Formula	Theory	Remark	0 K dissociation energy [eV]
the gas-phase dissociation TeCl(NCO)⁺ → TeCl + NCO⁺	ωB97M-V//ωB97X-D3(BJ)	not checked against measurements	5.44
unimolecular dissociation pathway SiCl₂(OH)₂⁻ → OH⁻ + SiCl₂(OH) in vacuum	ωB97M-V//ωB97X-D3(BJ)	not checked against measurements	4.07
gas-phase dissociation V(OiPr)⁺ → V⁺ + OiPr	ωB97M-V//ωB97X-D3(BJ)	not checked against measurements; unsure, as CCSD(T) disagrees	4.12
gas-phase reaction TaO₂Br⁻ → TaOBr⁻ + O	ωB97M-V//ωB97X-D3(BJ)	not checked against measurements	7.74
gas-phase dissociation TiCp(NH2)2⁺ → Ti(NH2)2⁺ + Cp	ωB97M-V//ωB97X-D3(BJ)	not checked against measurements	4.17
the gas-phase dissociation AsH2(SH)⁻ → AsH(SH)⁻ + H	ωB97M-V//ωB97X-D3(BJ)	not checked against measurements	1.79
unimolecular dissociation pathway Te(OH)₂⁻ → OH⁻ + Te(OH) in vacuum	ωB97M-V//ωB97X-D3(BJ)	not checked against measurements	2.10
NbBr₃⁺ + Br dissociation pathway of isolated NbBr₄⁺	ωB97M-V//ωB97X-D3(BJ)	not checked against measurements	3.55
gas-phase reaction RuF₃(OH)⁻ → RuF₃⁻ + OH	ωB97M-V//ωB97X-D3(BJ)	not checked against measurements	3.67
removal of a neutral NH₂ fragment from NbO(NH₂)₂⁺ in vacuum to leave NbO(NH₂)⁺	ωB97M-V//ωB97X-D3(BJ)	not checked against measurements	4.32
gas-phase dissociation SnHEt3⁻ → SnEt3 + H⁻	ωB97M-V//ωB97X-D3(BJ)	not checked against measurements; the ion is at best metastable	1.76
the gas-phase dissociation BH2Ph⁺ → BH2⁺ + Ph	ωB97M-V//ωB97X-D3(BJ)	not checked against measurements	4.24
gas-phase dissociation Te(iPr)Cl⁺ → TeCl + iPr⁺	ωB97M-V//ωB97X-D3(BJ)	not checked against measurements	1.23
gas-phase dissociation Si(NMe2)2(OMe)⁺ → Si(NMe2)(OMe)⁺ + NMe2	ωB97M-V//ωB97X-D3(BJ)	not checked against measurements	4.67
gas-phase dissociation SnMe3F⁺ → SnMe3⁺ + F	ωB97M-V//ωB97X-D3(BJ)	not checked against measurements	2.41
gas-phase fragmentation [CHClI₂]⁻ (weakly associated fragments) → [CHI₂]⁻ + Cl	ωB97M-V//ωB97X-D3(BJ)	not checked against measurements	2.76